Calculated properties

Crystal; Symmetry; Case; Theory; Third- to second-order force ratio F3/F2 in percent at classical thermal displacements; Four-phonon share of heat-carrying phonon scattering in per cent; Tunnelling contribution as a percentage of thermal conductivity
orthorhombic BaFe2O4; Cmc21; T = 300 K; r2SCAN+U; 19; 8; 15